Calculated properties

Task: estimate the r2SCAN+rVV10 result for monoclinic (P21/c) HfO2 with Lu on 12.5% of the cation sites and Nb on 12.5% of the cation sites (stress-free, one quasi-random Hf24Lu4Nb4O64 cell) (remark: not checked against measurements).
Answer: mean optical permittivity 4.77

Q: What does transition-state theory on rev-vdW-DF2//r2SCAN+rVV10 give for the reaction AlMe3 → C3H8Al* + H* (by C-H scission; AlMe3 = trimethylaluminium) at a full inhibitor layer of acetic acid (bound by AcOH → C2H3O2* + ½ H2; 7.4 per nm²) on clean (110) surface of tungsten (surface cell area 1.48 nm², p = 10 Pa) (remark: not checked against measurements; the inhibitors move aside, over an unknown barrier; with estimated vibrations)?
A: The log10 of the rate constant of the reaction from the adsorbed state in s⁻¹ (250 °C) is -22.9.

Q: What does r2SCAN+rVV10//rev-vdW-DF2 give for NH3 on the (110) surface of molybdenum precovered with 10.7 oxygen atoms per nm² (lateral cell area: 1.12 nm²) (remark: the same calculation in rev-vdW-DF2 missed its lab check on clean surfaces; the layer has a lower arrangement that the search missed)?
A: The adsorption energy (negative if bound) is -1.44 eV and the change in adsorption energy from the clean surface (positive if weaker) is -0.23 eV.

Task: estimate the DFT (r2SCAN) result for fluorine incorporated on the oxygen sublattice complexed with the silicon vacancy in low quartz (O2Si) (charge -2, C1 symmetry, atom: the defect's F, with 1 Si as neighbours).
Answer: single-atom (Einstein) wavenumber (stiffest axis, with all other atoms held) 750 cm-1, single-atom (Einstein) wavenumber (middle axis, with all other atoms held) 226 cm-1 and single-atom (Einstein) wavenumber (softest axis, with all other atoms held) 221 cm-1

Task: estimate the harmonic transition-state theory on RPBE//rev-vdW-DF2 result for the dissociation of adsorbed Al(CH3)2I into adsorbed Al(CH3)I and CH3 on the Al-terminated Al3Ta(110) surface (remark: no saddle was found on the path).
Answer: log10 of the forward rate constant in s⁻¹ (200 °C) 13.0, log10 of the forward rate constant in s⁻¹ (300 °C) 13.1, log10 of the forward rate constant in s⁻¹ (400 °C) 13.1, log10 of the backward rate constant in s⁻¹ (300 °C, per site at unit coverages) 12.3 and log10 of the reaction probability per collision from the gas (300 °C) -0.2

Q: What does scalar-relativistic CCSD(T) give for a pair of neutral Cu and Y atoms in vacuum (lowest-lying state found, measured from the free-atom dissociation limit) (remark: not checked against measurements; less sure, as one determinant describes the pair poorly)?
A: The interaction energy (0.9 Å apart) is 184.9 eV, the interaction energy (1 Å apart) is 113.8 eV, the interaction energy (1.1 Å apart) is 71.45 eV, the interaction energy (1.2 Å apart) is 45.10 eV, the interaction energy (1.3 Å apart) is 28.44 eV and the interaction energy (1.4 Å apart) is 17.92 eV.

Task: estimate the ωB97M-V//ωB97X-D3(BJ) result for the gas-phase ligand exchange HfI4 + SiH2Cl2 → HfClI3 + SiH2ClI (remark: not checked against measurements).
Answer: activation enthalpy at 298 K (from separated reactants, singlet path) 79.0 kJ/mol

Q: What does HSE06-D3(BJ)//r2SCAN+rVV10 give for the reaction Hf* + 4 F* + 2 Hacac(g) → Hf vacancy + HfF2(acac)2(g) + 2 HF(g) at a top Hf atom (originally bonded to already come out onto the surface, 6.3 Å from its site, and has 6 F) on fluorinated monoclinic HfO2(-111) surface at a F coverage of 18.3 nm⁻² (with surface reconstruction, 1.31 nm² surface cell) (remark: r2SCAN+rVV10 missed its lab check on which materials etch; the surface has many rebuilt forms, and lower ones may exist; the surface is metastable, as it has a lower form)?
A: The overall reaction energy per atom removed is 2.09 eV.

Task: estimate the transition-state theory with Eckart tunneling on ωB97M-V//ωB97X-D3(BJ) result for the addition MoO2I2(g) + BH3(g) → MoH(O)(BH2O)I2(g) (remark: not checked against measurements; in ωB97M-V at 300 °C it's limited by collisions, so only an upper bound; one step's saddle wasn't found in DFT; overstated, as the saddle lies below the reactants; may be far slower at low pressure).
Answer: log10 of the reaction probability per collision (100 °C, high-pressure limit) 0.0, log10 of the reaction probability per collision (200 °C, high-pressure limit) 0.0, log10 of the reaction probability per collision (300 °C, high-pressure limit) 0.0 and log10 of the reaction probability per collision (400 °C, high-pressure limit) 0.0

Task: estimate the HSE06 + one-dimensional multiphonon theory result for Ta on Si's site in diamond cubic Si (Fd-3m) (net spin 1 μB at charge 0 and 2 μB at charge -1) (remark: other routes probably dominate; such values missed their lab check badly, and real capture can be far faster).
Answer: direct multiphonon capture cross-section at 300 K (electron capture at charge 0) 4.3e-21 cm², direct multiphonon capture cross-section at 150 K (electron capture at charge 0) 2.9e-22 cm², direct multiphonon capture cross-section at 450 K (electron capture at charge 0) 3.7e-20 cm², direct multiphonon capture coefficient at 300 K (electron capture at charge 0) 9e-14 cm³/s and activation energy of the capture cross-section near 300 K (electron capture at charge 0) 0.13 eV

Task: estimate the r2SCAN+rVV10 result for SiMe3(OH) adsorbed on bare Rh(111) (1.01 intact molecules per nm²).
Answer: deformation energy of the surface 0.03 eV, deformation energy of the adsorbate 0.07 eV, interaction energy of the deformed adsorbate and surface -1.14 eV and nonlocal dispersion term of the adsorption energy -0.48 eV

Task: estimate the B2GP-PLYP-D3(BJ)//ωB97X-D3(BJ) result for dissociative electron attachment to gas-phase SiBr3I yielding I⁻ and SiBr3 (remark: not checked against measurements).
Answer: thermochemical threshold energy at 0 K 0.03 eV

Q: What does optB88-vdW//rev-vdW-DF2 give for the reaction NiCp2* + H* → Ni(Cp)* + CpH* on Ni/Si-terminated NiSi(111) (remark: this method puts whole depositions too far uphill)?
A: The reaction energy (each species adsorbed separately) is -2.20 eV.

Q: What does DFT (r2SCAN) give for an In atom (neighbours O at 2.10, 2.12, 2.22, 2.23, 2.31 and 2.46 Å; nearest metal Zn at 3.14 Å; 4.61 Å from the defect) at interstitial H (charge 0; as H on metal; nearest metals Zn at 1.9 Å, Zn at 2.8 Å, Zn at 3.0 Å, In at 3.0 Å and In at 3.1 Å) in a-InZnO (In:Zn = 5:1) (remark: a learned potential made the glass; this method's Ga and In couplings were 30 to 70% too small in two measured radicals; the isotropic part lacks core polarization; this form is never the stable one in HSE06)?
A: The isotropic ¹¹⁵In hyperfine coupling is 43.7 MHz, the principal ¹¹⁵In hyperfine value (smallest in size) is 39.1 MHz, the principal ¹¹⁵In hyperfine value (middle in size) is 39.5 MHz and the principal ¹¹⁵In hyperfine value (largest in size) is 52.6 MHz.

Q: What does HSE06 on r2SCAN geometries give for a Ga atom (bonded to 5 O; 1.66 Å from the defect) at an O vacancy (charge +2; the missing O was bonded to 3 Ga; nearest metals Ga at 1.7 Å, Ga at 2.1 Å, Ga at 2.7 Å, Ga at 2.7 Å and In at 3.3 Å) in amorphous InGaZnO4 generated with a cooling rate of 3 K/ps (remark: such values missed their lab check; a learned potential made the glass; includes a lasting rearrangement of the glass)?
A: The quadrupole coupling C_Q of ⁷¹Ga is -11.1 MHz.

Q: What does LAK on r2SCAN geometries give for an O atom (neighbours In at 2.09 Å (which has 5 O), In at 2.15 Å (5 O), In at 2.31 Å (5 O), In at 2.51 Å (5 O); 2.47 Å from the defect) at an O vacancy (charge +2; the missing O was bonded to 4 In; nearest metals In at 2.2 Å, In at 2.5 Å, In at 2.6 Å, In at 2.6 Å and In at 3.7 Å) in In-Ga-Zn oxide (amorphous, 10:1:1 metal atomic ratio) (remark: such values missed their lab check; a learned potential made the glass)?
A: The quadrupole coupling C_Q of ¹⁷O is -3.69 MHz and the field-gradient asymmetry η is 0.78.

Q: What does r2SCAN+rVV10 give for HfF4 adsorbed on bare θ-TaN(0001), ending in Ta (coverage 1.12 per nm², reacted: split into HfF3 (on Ta) and F (on Ta), 1 Hf-F bond opened) (remark: this method missed its lab check; the surface is metastable, as it has a lower form; other products may be lower)?
A: The reactive adsorption energy from the gas (negative if exothermic) is -2.89 eV.

Q: What does r2SCAN+rVV10//PBE0-D3(BJ) give for the gas-phase reaction Ni(CH2CHCH2)Cp → Ni + cyclo[CH(CH2CHCH2)CHCHCHCH] (remark: not checked against measurements; a ground state's spin is unsure)?
A: The reaction enthalpy at 298 K is 427.6 kJ/mol.

Q: What does ωB97M-V//PBE0-D3(BJ) give for the gas-phase reaction ZrI4 + H2O → ZrI3(OH) + HI (remark: not checked against measurements)?
A: The reaction enthalpy at 298 K is -7.3 kJ/mol, the Gibbs energy of reaction at 298 K and 1 bar is -15 kJ/mol, the Gibbs energy of reaction at 500 K and 1 bar is -22 kJ/mol and the Gibbs energy of reaction at 700 K and 1 bar is -30 kJ/mol.

Task: estimate the r2SCAN+rVV10 result for the band of the Ga-O stretch of OH bonded to Ga (mixed with the torsion of OH bonded to Ga; motion of the slab's own bonds; 10 modes per cell) on GaN(0001) surface with 75% of the surface Ga sites terminated by OH and 25% by H2O (A_cell = 1.0 nm²) (remark: not checked against measurements; the slab has an unscreened polarization field).
Answer: infrared intensity (per cell, field normal to the surface) 110 km/mol

Q: What does RPBE give for interstitial H at the coherent interface of C54 TiSi2(001) with O-terminated α-quartz SiO2(0001) (one solute atom in 0.59 nm², cells matched 1:1 at the surfaces, in-plane twist 0.1°, SiO2 strains -2.9% and -3.4%, abc setting ordered shortest to longest) (remark: not checked against measurements; an idealized interface, with no sites tried inside the SiO2)?
A: The segregation energy from an interstitial site in bulk TiSi2 (negative if bound) (most stable site) is -0.53 eV.

Q: What does DFT (r2SCAN) give for boron-doped GaN, hexagonal BN-like polymorph with planarity enforced, 8.33% cation-site doping (lattice-matched in plane to wurtzite (0001), biaxially strained by -2%, one SQS supercell (Ga44B4N48)) (remark: not checked against measurements)?
A: The lattice constant a is 3.069 Å and the lattice constant c is 5.834 Å.

Q: What does ωB97M-V//ωB97X-D3(BJ) give for the CoS + S⁺ dissociation channel of the isolated, rearranged CoS2⁺ ion (remark: not checked against measurements; a ground state's spin is unsure)?
A: The dissociation energy at 0 K is 6.08 eV.

Task: estimate the rev-vdW-DF2 result for an ordered monolayer of the amine C12H27N (R-NH2 → RNH2*, R = dodecyl) on clean α-Al2O3(0001) surface (packing density 5.11 molecules/nm², 1 per supercell) (remark: not checked against measurements).
Answer: reaction energy per molecule (from the uncoated surface and the gas, negative if favourable) -2.33 eV and reaction energy per area (from the uncoated surface and the gas, negative if favourable) -11.9 eV/nm²

Task: estimate the r2SCAN + T-matrix and Boltzmann transport result for antimony incorporated on the aluminum sublattice in wurtzite AlN (P6_3mc, No. 186) (isotropic average, with 1e20 neutral defects per cm³) (remark: this method missed its lab check).
Answer: reduction of the lattice thermal conductivity at 300 K 70 % and added thermal resistivity at 300 K 6.9 m K/kW

Task: estimate the HISS result for O vacancy with added F near the amorphous HfO2/amorphous In2O3 interface (2.4 Å from interface 1 on the amorphous In2O3 side) (remark: one site in one model; a lower structure may be missing; not checked against measurements).
Answer: binding energy (positive if bound) relative to a free F atom (Fermi level at the VBM of amorphous In2O3) 2.00 eV, binding energy (positive if bound) relative to a free F atom (Fermi level at mid-gap of amorphous In2O3) 3.48 eV and binding energy (positive if bound) relative to a free F atom (Fermi level at the CBM of amorphous In2O3) 4.96 eV

Task: estimate the LAK on r2SCAN geometries result for an O atom (bonded to 4 In; 2.98 Å from the defect) at an O vacancy holding one H (charge +1; as H on metal; the missing O was bonded to 1 In and 2 Ga; nearest metals Ga at 2.1 Å, In at 2.3 Å, Ga at 2.7 Å, Ga at 3.3 Å and In at 3.5 Å) in a-InGaO (In:Ga = 3:1) (remark: such values missed their lab check; a learned potential made the glass).
Answer: quadrupole coupling C_Q of ¹⁷O 3.49 MHz

Task: estimate the transition-state theory on HSE06-D3(BJ)//r2SCAN+rVV10 result for the reaction O-H* + Hf(MeCp)2Me2 → O-Hf(MeCp)2Me* + CH4 (Hf(MeCp)2Me2 = dimethylbis(methylcyclopentadienyl)hafnium) at a full inhibitor layer of (dimethylamino)trimethylsilane (bound by SiMe3(NMe2) + H* → SiC3H9* + C2H7N; 2.5 per nm²), less one molecule per cell, on non-crystalline HfO2 with 6.7 surface OH groups per square nanometer (surface cell area 1.19 nm², p = 10 Pa) (remark: not checked against measurements; one patch of a glass that a learned potential made; other bonds change too; with estimated vibrations).
Answer: log10 of the reverse rate constant in s⁻¹ (250 °C) -17.1, Arrhenius activation energy of desorption of the gaseous product (250 °C) 0.06 eV and log10 of the rate constant of desorption of the gaseous product in s⁻¹ (250 °C) 12.3

Q: What does RPBE on rescaled rev-vdW-DF2 geometries give for C_Si in CoSi2(110) (Co/Si-terminated, site depth 3.8 Å) (remark: the same calculation in rev-vdW-DF2 missed its lab check on pure metals)?
A: The substitution energy (C taken from gaseous CH4 minus 2 H2, Si returned to solid Si) is 4.08 eV.

Q: What does B3LYP-D4/C-PCM give for the fourth transition state in the aqueous cleavage of the Si-N bond of Si(NH2)2F-NHSiH3 (a cluster model of silicon nitride) by water (helped by NH4⁺) (3 further explicit waters, etchant at 1 mol/L, associative path; at this point: H transfer)?
A: The Si-N distance (bond to the leaving group) is 1.724 Å and the magnitude of the imaginary frequency is 1084 cm-1.

Task: estimate the PW6B95-D3(BJ)//ωB97X-D3(BJ) result for the gas-phase ligand exchange Pt(MeCp)(CH3)3 + AlH(CH3)2 → PtH(MeCp)(CH3)2 + Al(CH3)3 (remark: not checked against measurements).
Answer: transition-state enthalpy at 298 K (relative to the separated reactants, singlet path, step 1 of 2) 21.8 kJ/mol

Task: estimate the DFT (r2SCAN) result for Ta2NiSe5 (tantalum nickel selenide) (Cmcm, No. 63) (r2SCAN-relaxed structure, a < b < c) (remark: without dispersion, so weakly bound layers or chains may lie too far apart).
Answer: product ρλ of resistivity and mean free path (constant mean free path, along a) 40.7 ×10⁻¹⁶ Ω m², product ρλ of resistivity and mean free path (constant mean free path, along b) 710 ×10⁻¹⁶ Ω m², product ρλ of resistivity and mean free path (constant mean free path, along c) 370 ×10⁻¹⁶ Ω m² and product ρλ of resistivity and mean free path (constant mean free path, from the conductivity's mean over directions) 105 ×10⁻¹⁶ Ω m²